formula & case & theory & remark & ⁶⁷Zn quadrupole coupling constant (C_Q) [MHz] & quadrupolar asymmetry \\
\hline
amorphous gallium-zinc oxide (1:1 Ga:Zn) & Zn atom (neighbours O at 1.98, 2.04 and 2.09 Å; H at 1.68 Å; nearest metal Zn at 2.98 Å; 1.6 Å from the defect) at an O vacancy holding one H (charge +1; as H on metal; the missing O was bonded to 2 Ga and 2 Zn; nearest metals Zn at 1.6 Å, Zn at 1.9 Å, Ga at 3.1 Å, Zn at 3.1 Å and Ga at 3.2 Å) & r2SCAN & such values missed their lab check; a learned potential made the glass; includes a lasting rearrangement of the glass & 8.1 & 0.25 \\